Computed values

With PBEsol, we obtain for tetragonal ditungsten boride(1 0 1) (I4/mcm) (d_slab = 9.0 Å) a work function φ of 4.4 eV.

With r2SCAN, we obtain for germanium substituting for aluminum in tetragonal Ta4NiAl (P4/mcc) (1 out of 4) a lattice parameter a of 6.285 Å, a c-axis lattice parameter of 4.946 Å, a mean dopant-site bond length (CN = 10) of 2.702 Å and a relative change in volume per atom of -0.407 %.

With r2SCAN, we obtain for TbAgTe2 (P-421m) (remark: not the ground state) a magnetic moment per atom of 1.5 μB/atom.

Calculations on Lu substituting for Ta in theta-TaN (P-6m2) (1 in 18) with r2SCAN+rVV10 yield an average DOS within approximately ±0.4 eV of the Fermi level of 0.245 states/eV per atom.

With r2SCAN+rVV10, we obtain for neutral antisite copper on the gallium sublattice (next to 6 Cu) in trigonal Hf2NiCu3Ga2 (P3m1) (periodic cell with 32 atoms) an average DOS within approximately ±0.4 eV of the Fermi level of 0.440 states/eV per atom.

Calculations on neutral antisite molybdenum on the titanium sublattice in monoclinic TiMoSe4 (Cm) (periodic cell with 36 atoms) with r2SCAN+D3(BJ) yield an average outward displacement of the defect's nearest neighbors of -0.011 Å and a maximum atomic displacement in the host lattice of 0.112 Å.

With HISS, we obtain for a neutral Cu interstitial in La6TaO12 (R-3) (38-atom cell) a net magnetic moment of the simulation cell (spin only) of 1 μ_B and a maximum local spin moment of 0.669 μ_B.

Calculations on rhombohedral Ba3La2Y2O9 (R3) with mBEEF (remark: doubtful: it includes the strain energy of another functional's geometry) yield an energy relative to the composition-weighted average of Ba3Y4O9 and Ba3La4O9 in their R3 forms of -3.813 meV atom⁻¹.

Calculations on tetragonal La2AuGe (P4/mmm) with PBEsol (remark: without LO-TO splitting) yield a highest Γ-point phonon frequency of 149 cm^-1.

With r2SCAN, we obtain for indium substituting for magnesium (site 2 of 3) in trigonal Mg3Cd3Se2Te4 (P3m1) (1 out of 9) a lattice parameter a of 4.502 Å, a c-axis lattice parameter of 22.11 Å, a mean dopant-site bond length (CN = 4) of 2.893 Å and a relative change in volume per atom of 1.238 %.

With HSEsol, we obtain for lanthanum substituting for barium (site 2 of 2) in trigonal Ba3ScNb2O9 (P-3m1) (1 out of 6) an average DOS within approximately ±0.4 eV of the Fermi level of 0.219 states/eV per atom.

With r2SCAN, we obtain for cubic TiRuRhIn (F-43m) an average DOS within approximately ±0.2 eV of the Fermi level of 0.136 states/eV per atom.